formula	case	method	remark	Bader charge of Pt (ground state) [e]	Bader charge of Pt (with the core hole, counting its charge) [e]
adsorbate-free Pt (111) facet	surface Pt atom (bonded to 9 Pt, and to C of the adsorbate; 0.3 Å above the adsorbate-free surface's top heavy atom) beside the adsorbed product of the step SiMe3* → SiMe2* + Me* (earlier: SiMe3(NMe2) dissociates at its bond to NMe2), coverage = 0.94/nm2	r2SCAN on r2SCAN+rVV10 geometries	the program warned about the relaxation's electronic state; the product may have lower forms	0.07	0.09